{"compound": "film of SiO2 on (110) Si0.75Ge0.25 fully strained to Si", "system": "O atom (bonded to 1 B at 1.36 Å and 1 Si at 1.63 Å with an angle of 141°; bonded to the added B; 1.7 Å into the amorphous SiO2 from the interface) at a Si dangling bond (backed by two O and one Si) with B in place of the Si (charge 0; 1.1 Å into the amorphous SiO2 from the interface) in a stack", "method": "HSE06 ΔSCF", "remark": "atoms' shifts narrowly missed their lab check; one small model of the interface", "O 1s core-level shift relative to the same atom in the defect-free structure [eV]": 0.36}
{"compound": "a-InGaZnO (In:Ga:Zn = 3:2:1)", "system": "O atom (neighbours Ga at 1.88 Å (which has 4 O), Ga at 1.88 Å (4 O), Ga at 2.05 Å (5 O)), melt-quench model no. 3, without defects", "method": "r2SCAN ΔSCF", "remark": "not checked against measurements; a learned potential made the glass", "E_B(O 1s) − ⟨E_B(O 1s, defect-free film)⟩ [eV]": 0.40}
{"compound": "orthorhombic Hf0.5Zr0.5O2 slab between the (111) surfaces of two TiN electrodes", "system": "added O atom (bonded to 6 Ti at 2.21 to 2.24 Å; 3.5 Å into the electrode from the electrode's outer plane that the polarization points towards) at O on N's site (3.5 Å into the electrode from the electrode's outer plane that the polarization points towards) in a stack", "method": "PBEsol ΔSCF on r2SCAN geometries", "remark": "atoms' shifts narrowly missed their lab check; one small model of the interface; the stack's own moments are left out; the shift's zero is unsure by a few tenths of an eV; includes this model's interface dipole", "O 1s CLS referenced to the mean line 3 to 5.5 Å from the electrode in the orthorhombic Hf0.5Zr0.5O2 without the defect [eV]": -0.26, "initial-state part of the O 1s shift (relative to the mean line 3 to 5.5 Å from the metal in the orthorhombic Hf0.5Zr0.5O2 without the defect) [eV]": 0.34, "final-state (screening) part of the O 1s shift (relative to the mean line 3 to 5.5 Å from the metal in the orthorhombic Hf0.5Zr0.5O2 without the defect) [eV]": -0.60}
{"compound": "bare Rh(111)", "system": "O atom (bonded to C; O-C 1.15 Å; one of 2 alike) of intact adsorbed dicobalt hexacarbonyl tert-butylacetylene, coverage 1.01 per nm²", "method": "r2SCAN ΔSCF on r2SCAN+rVV10 geometries", "remark": "not checked against measurements; partly dissociated, with a bond stretched by over 18%; at best metastable, as a reacted form is lower; a charge-transfer final state, so the main line may lie higher", "ΔE_B(O 1s) + Φ(adsorbate-free surface), relative to gaseous Co2(CO)6(HC≡CtBu), O bonded to C [eV]": -2.25, "final-state (screening) part of the O 1s shift (relative to O bonded to C in gaseous CCTBA, after adding the adsorbate-free surface's work function) [eV]": -2.10}
{"compound": "indium gallium oxide (amorphous, 1 In per 5 Ga)", "system": "O atom (of a hydroxyl; neighbours Ga at 1.87 Å (which has 4 O), In at 2.19 Å (5 O); H at 0.999 Å; 1.0 Å from the defect) at interstitial H (charge +1; as a hydroxyl; nearest metals Ga at 2.4 Å, In at 2.6 Å, Ga at 2.7 Å, Ga at 2.9 Å and Ga at 3.0 Å)", "method": "HSE06 ΔSCF on r2SCAN geometries", "remark": "a learned potential made the glass; without the cell's charged background, about 0.2 eV higher per unit of positive charge", "E_B(O 1s) − ⟨E_B(O 1s, defect-free film)⟩ [eV]": 1.26}
{"compound": "amorphous Ga-Zn oxide (Ga:Zn = 1:1)", "system": "O atom (neighbours Ga at 1.91 Å (which has 5 O), Zn at 2.01 Å (5 O), Zn at 2.06 Å (4 O), Zn at 2.07 Å (4 O); 2.72 Å from the defect) at an O vacancy (charge 0; the missing O was bonded to 2 Ga and 1 Zn; nearest metals Ga at 1.5 Å, Ga at 1.6 Å, Zn at 2.3 Å, Zn at 3.3 Å and Ga at 3.6 Å)", "method": "r2SCAN ΔSCF", "remark": "not checked against measurements; a learned potential made the glass", "E_B(O 1s) − ⟨E_B(O 1s, defect-free film)⟩ [eV]": -0.46}
{"compound": "α-Al2O3", "space_group": "R-3c", "system": "interstitial Pt, charge +4, atom: O with 4 Al at 1.92 to 2.15 Å and 1 Pt at 1.98 Å, 2.0 Å from the defect", "method": "PBEsol ΔSCF on r2SCAN geometries", "remark": "such values missed their lab check; metastable, as the same atoms form a lower defect", "O 1s core-level shift relative to the perfect crystal [eV]": 2.71}
{"compound": "a-InGaZnO (In:Ga:Zn = 5:1:6)", "system": "O atom (of those within 4 Å) whose 1s level changes most at an O vacancy (charge +2)", "method": "r2SCAN ΔSCF", "remark": "not checked against measurements; a learned potential made the glass; without the cell's charged background, about 0.2 eV higher per unit of positive charge; some sites aren't minima in HSE06; some sites include a lasting rearrangement of the glass", "mean O 1s binding-energy shift of the 5 sites coordinated by 1 In and 3 Zn, referenced to the mean for O in the defect-free film [eV]": 0.62}